Computed values

When Lu4Se3Si (I4/mmm, tetragonal) is calculated with PET-OMat-S (machine-learned potential), the lowest zone-center optical phonon frequency (negative if imaginary) is 54.12 cm^-1.
When LiSSb (P2_1/m, monoclinic) is calculated with rev-vdW-DF2, the lowest zone-center optical phonon frequency (negative if imaginary) is 40.43 cm^-1.
When Co7CuTa3W (P3m1, trigonal) is calculated with PET-OMat-S (machine-learned potential), the lowest zone-center optical phonon frequency (negative if imaginary) is -35.10 cm^-1.
When MoRu2Ni (P4/mmm) is calculated with DFT-PBEsol, the lowest zone-center optical phonon frequency (negative if imaginary) is 141.5 cm^-1.
When Cl6NiSr (R-3, rhombohedral) is calculated with LDA+U, the lowest zone-center optical phonon frequency (negative if imaginary) is 74.71 cm^-1.
We ran DFT-PBEsol on BaSiBr6 (Fm-3m) and found that its lowest zone-center optical phonon frequency (negative if imaginary) is -31.44 cm^-1, its orientationally averaged electronic relative permittivity εr,∞ is 3.161, its n∞ (orientational average) is 1.778 and its ne − no is 0.000.
We ran SOGGA on GeH6Sr (R-3m, rhombohedral) and found that its lowest zone-center optical phonon frequency (negative if imaginary) is -238.2 cm^-1.
When Bi4Lu2O9 (C2/m, monoclinic) is calculated with MACE-MPA-0 (machine-learned potential), the lowest zone-center optical phonon frequency (negative if imaginary) is -27.46 cm^-1.